Computed values

B1 Cu1 Ge4 N4 (P-43m)
functional: HSE06
computed lowest direct band-gap energy E_dir: 2.072 eV

Mg3 S1 Se2 (P3m1)
functional: GGA-PBEsol
computed lowest direct band-gap energy E_dir: 2.510 eV

chalcopyrite ZnSnP2 (I-42d), +2% biaxial strain in the (110) plane
functional: PBE0
computed lowest direct band-gap energy E_dir: 1.991 eV
experiment: ZnSnP2 (chalcopyrite, I-42d): band gap = 1.45 eV (300 K, direct, undoped)

Ge1 O8 Zr3 (I-42m), at 3 GPa
functional: HSE12
computed lowest direct band-gap energy E_dir: 6.545 eV

Co1 Mn3 Sn2 V2 (R3m)
functional: HSE06
remark: doubtful
computed lowest direct band-gap energy E_dir: 1.326 eV

Al4NP2As (P3m1), at 7.5 GPa
functional: r²SCAN
computed lowest direct band-gap energy E_dir: 0.533 eV

Pb3 Se2 Te1 (P31m)
functional: HSE06
computed lowest direct band-gap energy E_dir: 1.629 eV

Ga2 Mg2 S5 (P-3m1), -2% biaxial strain in the (0001) plane
functional: sX-LDA
computed lowest direct band-gap energy E_dir: 2.285 eV
E_strained − E_unstrained: 8.921 meV per atom
average in-plane stress (σxx + σyy)/2 (tensile > 0): -3.538 GPa

Ba1 Br1 Ca1 P1 (R-3m)
functional: HSE06
computed lowest direct band-gap energy E_dir: 2.893 eV

Cl4 Cs1 H2 K1 (I422), on the lattice of CsKH2Br4
functional: WC
computed lowest direct band-gap energy E_dir: 5.038 eV

Y2TaNbO8 (P2)
functional: DD-RSH-CAM
computed lowest direct band-gap energy E_dir: 6.516 eV
median photon energy of the optical transitions: 11.42 eV

Ge3 Ru4 Si3 (C222)
functional: r²SCAN
computed lowest direct band-gap energy E_dir: 0.411 eV

NiAs-type BeSe, at 6 GPa
functional: GW (G0W0@r2SCAN)
computed lowest direct band-gap energy E_dir: 3.548 eV
experiment: BeSe (zincblende, F-43m) at ambient pressure: smallest direct gap = 5.5 eV (direct gap at zone centre)

Be1 Cd3 S2 Se2 (R3m)
functional: TASK
computed lowest direct band-gap energy E_dir: 2.297 eV

Ag2 O3 (Fdd2), +2% biaxial strain in the (100) plane
functional: GGA-PBEsol
computed lowest direct band-gap energy E_dir: 0.553 eV

Lu2 S3 (Pnma), on the lattice of Sb2S3
functional: r2SCAN+D3(BJ)
computed lowest direct band-gap energy E_dir: 2.005 eV

Pb5 S2 Se1 Te2 (I4mm), +3% biaxial strain in the (110) plane
functional: r2SCANh
computed lowest direct band-gap energy E_dir: 1.373 eV

C2H7N3O2 (P-1), +2.4% biaxial strain in the (010) plane
functional: LMBJ
computed lowest direct band-gap energy E_dir: 5.181 eV

Al2GaPAs2 (Imm2), +6.75% shear strain between [100] and [001]
functional: r2SCAN+D4
computed lowest direct band-gap energy E_dir: 1.899 eV

SiGe (P-6m2), +1.5% biaxial strain in the (10-10) plane
functional: evGW0@r2SCAN
computed lowest direct band-gap energy E_dir: 1.365 eV

Al5 As1 Ga1 P5 (Pmm2), +2.25% shear strain between [001] and [010]
functional: HSE12s
computed lowest direct band-gap energy E_dir: 2.085 eV
hole effective mass (harmonic mean over directions): 0.331 m₀

C2H4N2Se2 (P21/c), at 0.5 GPa
functional: r2SCAN+D4
computed lowest direct band-gap energy E_dir: 1.976 eV

C8H16N2O8S2 (P-1)
functional: LDA
computed lowest direct band-gap energy E_dir: 3.082 eV

HfGeO4 (I41/a), +2.25% shear strain between [110] and [001]
functional: GGA-PBEsol
computed lowest direct band-gap energy E_dir: 4.152 eV